Computed values

[DFT (r2SCAN)] Co3Fe2Ge (space group P-3m1, no. 164), (10-13) slab: work function = 4.7 eV
[r2SCAN+rVV10] LiSbSe2 (space group C2/c, no. 15), neutral point defect V_Se, Se-rich limit: formation energy = 1.5 eV
[r2SCAN+rVV10] InZr2Sc (space group P4/mmm, no. 123): formation energy = -0.3 eV/atom
[DFT (r2SCAN)] Ag8Al7MoO16 (space group P-3m1): volume = 11 Å³/atom
[DFT (r2SCAN)] SrCO (space group I4mm, no. 107): density = 3.94 g/cm³, cohesive energy = 4.95 eV/atom
[BEEF-vdW, on RPBE's structures] L10-ordered GaMn, (101) slab: adsorption energy of O by BEEF-vdW = -0.42 eV, adsorption energy of N by BEEF-vdW = 0.12 eV, adsorption energy of N less that of O by BEEF-vdW = 0.53 eV
[DFT (r2SCAN)] AlScY (space group Cmcm, no. 63), (061) slab: surface energy = 1.4 J/m2
[hybrid DFT (HSE06)] SnCa3Te4 (space group P4/mmm, no. 123): theoretical band gap = 1.0 eV
[DFT (r2SCAN)] TaGaSrO5 (space group C2/c, no. 15), (10-2) slab: surface energy = 1.1 J/m2
[the study of doping limits (r2SCAN, against HSE06's band edges)] ZnLa2BaO5 (space group I4/mcm, no. 140): p-type doping limit above the valence-band top = 0.92 eV
[r2SCAN+rVV10] CuPdBa2 (space group R3m, no. 160): volume = 36 Å³/atom
[DFT (r2SCAN)] ScTiSb (space group P4/nmm): bulk modulus = 95 GPa
[DFT (r2SCAN)] defect chalcopyrite Ga2ZnS4, (100) slab: surface energy = 0.6 J/m2
[DFT (r2SCAN)] AuNiZr (space group I4mm, no. 107): formation energy = -0.5 eV/atom
[DFT (r2SCAN)] Ga2ErSm2 (space group P4/mbm, no. 127): density = 7.76 g/cm³, energy above competing phases = -1 meV/atom, states at Fermi level = 0.74 per eV per atom
[DFT (r2SCAN)] Dy2O3 (space group P-3m1, no. 164): depth of the self-trapped hole's level = 1.31 eV, hole self-trapping energy = 0.34 eV
[r2SCAN+rVV10] Fr3As2Cl9 (space group Pnma, no. 62): static dielectric constant = 17
[G0W0 from HSE06] GaCdSbTe (space group R3m, no. 160), start: HSE06: least direct gap by G0W0 from HSE06 = 0.92 eV, excess of the least direct gap over the band gap by G0W0 from HSE06 = 0.00 eV
[DFT (r2SCAN)] MoTa7 (space group Cmmm, no. 65): bulk modulus = 210 GPa
[DFT (r2SCAN)] Ni6TbSi4 (space group P-6m2, no. 187) (remark: 4f levels left out): theoretical band gap = 0.0 eV
[RPBE] B11 CuTi, (001) slab: adsorption energy of O by RPBE = -1.043 eV
[r2SCAN+rVV10] GeAsSe (space group Pnna, no. 52): density = 4.88 g/cm³, energy above competing phases = -23 meV/atom, cohesive energy = 3.48 eV/atom; vs lab value: density 5.03 g/cm³ (X-ray density, X-ray diffraction)
[a fit to the RPA's screening (on r2SCAN's bands)] Ga2Ca3N4 (space group C2/c, no. 15): inverse range of the screening = 1.37 Å⁻¹
[r2SCAN+DMFT at 600 K with a fixed double counting, paramagnetic] Ga2Mn2Si (space group P-3m1, no. 164), double counting: fixed, kelvin: 600: paramagnet's gap by DMFT = 0.0 eV
[r2SCAN+rVV10] Sc2(SeO3)(SeO4)(TeO3) (space group P21/c), (10-1) surface: surface energy = 0.7 J/m2
[r2SCANh] Mg16NS15 (space group Fmm2, no. 42): volume = 22 Å³/atom
[DFT (r2SCAN)] In6Mg6Sr (space group Immm, no. 71): formation energy = -0.2 eV/atom
[r2SCAN+rVV10] Zn5Ag5Mg2 (space group C2/m, no. 12): net magnetic moment = 0.0 μB/atom
[G0W0 with the Bethe-Salpeter equation (from r2SCAN)] Sn2Ti3O10 (space group Cmm2, no. 35): theoretical optical gap by G0W0 and the Bethe-Salpeter equation = 3.24 eV, energy of the lowest direct exciton by G0W0 and the Bethe-Salpeter equation = 3.24 eV, theoretical binding energy of the exciton that the optical gap counts = 0.35 eV
[r2SCAN, against HSE06's band edges] Sr3Ga2O6 (space group I4/mmm), Cu on Sr's site: defect's donor level, below the conduction-band bottom = 1.66 eV, defect's acceptor level, above the valence-band top = 2.45 eV, defect's deepest level, from the nearer band edge = 1.19 eV
[hybrid DFT (HSE06)] MoSbOF9 (space group P21/c, no. 14): theoretical band gap = 5.7 eV
[a hydrogen-like model (on r2SCAN's band mass)] Mg6Se5S (space group C2/m, no. 12), point defect La_Mg (remark: a hydrogen-like estimate): defect's deepest level by HSE06, from the nearer band edge = 0.01 eV, La's donor level below the conduction-band bottom, by HSE06 = 0.01 eV